- perovskite CdTiO3, stress-free, space group Pna21, pseudocubic axes a ≤ b ≤ c: r²SCAN+rVV10 (remark: not checked against measurements) average cation–anion–cation bond angle between linked octahedra 149.3 °, maximum deviation of the cell angles from 90° 1.3 °
- clean C54-TiSi2(001), reaction Hf(NEtMe)4 → Hf(NEtMe)3* + NEtMe* (with further changes of bonds; Hf(NEtMe)4 = tetrakis(ethylmethylamido)hafnium), surface cell area 1.57 nm²: r²SCAN+rVV10 (remark: this method missed its lab check on barriers; includes a rearrangement of the surface; other bonds change too; the saddle may be that of another motion; the slab has a lower form) activation energy E_a referenced to the adsorbed state 0.56 eV
- HfC (Fm-3m), Cu migration by the interstitial mechanism: optB86b-vdW on r²SCAN geometries (remark: not checked against measurements) activation energy for migration in three dimensions 1.43 eV, transition-state solution energy of Cu, highest saddle, vs. elemental bulk Cu 7.01 eV
- α-cristobalite SiO2(101) carrying 4.9 Q3 silanols per nm², with 3.7 OH per nm² exchanged for Cl, 1.63 nm² supercell: rev-vdW-DF2//r²SCAN+rVV10 vacuum potential energy step change from the unmodified surface, relative to the deep-slab potential 0.48 eV
- the gas-phase reaction SnEt → Sn + Et: a collision-limit estimate on r²SCAN-D4//PBE0-D3(BJ) (remark: not checked against measurements; spin-orbit coupling is treated only roughly) upper-limit estimate of log10(k_∞ / s⁻¹) at T = 200 °C -1.6, upper-limit estimate of log10(k_∞ / s⁻¹) at T = 300 °C 1.4, upper-limit estimate of log10(k_∞ / s⁻¹) at T = 400 °C 3.5
- polar orthorhombic (Pca21) ZrO2 with Ca on 3.12% of the cation sites and compensating vacancies on 1.56% of the O sites, (111) film at -1% biaxial strain, one quasi-random Zr31CaO63 cell, single domain, axis 1 the long one and 3 along the polarization as counted from fluorite: r2SCAN (remark: not checked against measurements) effective d33 of a film clamped by its substrate, along the film normal -3.45 pm/V
- Cl-transfer step from adsorbed WCl2 to the W(110) surface, WCl2* → WCl* + Cl*: rev-vdW-DF2 (remark: this method missed its lab check) forward barrier E_a,fwd, referenced to the adsorbed reactant 0.74 eV
- Hf3Cu4Ge2 (P-62m, hexagonal), DFT-r2SCAN optimised crystal structure: LAK specific Sharvin conductance, (0001) plane 0.242 ×10¹⁵ S/m², specific Sharvin conductance, (10-10) plane 0.259 ×10¹⁵ S/m², specific Sharvin conductance, (11-20) plane 0.254 ×10¹⁵ S/m², specific Sharvin conductance, (10-11) plane 0.270 ×10¹⁵ S/m²
- acid hydrolysis of the Ge–O bond in the GeO2 cluster model Ge(OH)3-OGeH3 by aqueous H3O⁺, 3 additional explicit H₂O, etchant at 1 mol L⁻¹, alternative pathway (associative) rather than the lowest found: LC-ωPBE-D3(BJ)/SMD//B3LYP-D4 (remark: this method missed its lab check; probably too high, as the hydronium must stay beside the bond) Gibbs energy of activation at 25 °C taken as the largest increase from the reactants or any preceding minimum 59.8 kJ/mol
- CH3OH on EtCp-precovered Ru(0001) (1.9 EtCp/nm²), supercell area of 1.59 nm²: rev-vdW-DF2 (remark: this method missed its lab check on clean surfaces) adsorption energy (negative values indicate binding) -0.55 eV
- Ru(EtCp)2 adsorbed on amorphous InGaZnO4 with 6.9 OH per nm², not dissociated, surface concentration 0.86E14 cm-2: r²SCAN+rVV10 (remark: not checked against measurements; one small patch, and a learned potential made the glass; the surface is metastable, as it has a lower form) E_ads (negative for stable adsorption) -1.28 eV
- Au (Fm-3m, cubic), hop of a single Mg impurity into an adjacent Au vacancy, d = 2.92 Å, Δ(x, y, z) = (0, 0.5, 0.5) in fractional coordinates: LAK + a wind-force scattering model (remark: the same calculation in r2SCAN missed its lab check; the calculated sign isn't robust) K (= Z*_w·ρ, j ∥ jump direction, negative along the electron flow) -22 μΩ·cm